Calculated properties

formula, space group, system, theory, remark, CBM effective mass [m0]
TiZrBa2O6, "P4/mmm, tetragonal", +3% [001] uniaxial strain, LDA, doubtful, 0.66